When the point defect C<sub>i</sub> in AlSb (aluminum antimonide) is calculated with hybrid DFT (HSE06) (remark: a lower state may be missing; this method missed its lab check), the q<sub>max</sub> (stable charge states) is 1 e and the lowest thermodynamically stable charge state is -2 e.
When the initial uptake of tetrakis(dimethylamido)molybdenum with no inhibitor on wurtzite CoO(0001) with 5.7 bridging OH per nm² (a model of cobalt's native oxide) versus amorphous SiO2 with 4.1 OH per nm² (precursor at 10 Pa) is calculated with transition-state theory on r2SCAN+rVV10 (no better than guessing on published processes) (remark: this method missed its lab check on sticking probabilities; first steps on ideal surfaces, not a film's selectivity; one patch of a glass that a learned potential made; the slab has a lower form; this approach missed its lab check on selectivity; uptake on SiO2 may be too high), the log10 of the uptake rate on oxidised Co over that on SiO<sub>2</sub> at 150 °C is 0.0, the log10 of the uptake rate on oxidised Co over that on SiO<sub>2</sub> at 250 °C is 0.0 and the log10 of the uptake rate on oxidised Co over that on SiO<sub>2</sub> at 350 °C is 0.0.
When NH<sub>3</sub> on clean Cu<sub>2</sub>O(111) (coverage 0.81 per nm², intact) is calculated with RPA+rSE@PBEsol//r2SCAN+rVV10, the ΔE<sub>ads</sub> (negative means binding) is -1.71 eV.
We ran PBE0-D3(BJ) on gaseous Ga(thd)3 (thd: 2,2,6,6-tetramethyl-3,5-heptanedionato) and found that its electric dipole moment is 1.43 D, its HOMO energy, E<sub>HOMO</sub> is -6.52 eV, its calculated ΔE<sub>HOMO</sub>-LUMO is 5.36 eV, its zero-point vibrational energy (ZPVE) is 2228.5 kJ mol⁻¹, its S⦵(298 K) is 1098 J/(mol K) and its harmonic wavenumber of the most intense infrared absorption is 1574 cm^-1.
We ran ωB97M-V//ωB97X-D3(BJ) on the gas-phase dissociation Al(NEtMe)3 → Al(NEtMe)2 + NEtMe (remark: not checked against measurements) and found that its BDE at 0 K is 4.04 eV.
We ran r2SCAN-D4//PBE0-D3(BJ) on the gas-phase reaction ZnCl2 + HF → ZnFCl + HCl (remark: not checked against measurements) and found that its molar enthalpy of reaction, Δ_rH_m, at 298 K is 56.5 kJ mol⁻¹.
We ran optB88-vdW//rev-vdW-DF2 on NH overlayer on RhAl(110) with both Al and Rh exposed (1.01 nm² cell) (remark: not checked against measurements; the surface itself rearranges; may be far too high, as forms that rebuild the surface were set aside) and found that its integral formation energy per adsorbate at 13.8 nm⁻², NH<sub>3</sub>(g)/H<sub>2</sub>(g) references is 0.33 eV.
When the point defect Cr<sub>In</sub> in ZnInGaO<sub>4</sub> (indium gallium zinc oxide) (R3m) (ordered model, neutral, 3 unpaired electrons) is calculated with hybrid DFT (HSE06), the Cr self-force constant along the softest principal axis is 16.3 eV/Å², the on-site IFC of Cr (intermediate axis) is 20.1 eV/Å² and the on-site spring constant k<sub>max</sub> of chromium in the direction of greatest stiffness is 20.1 eV/Å².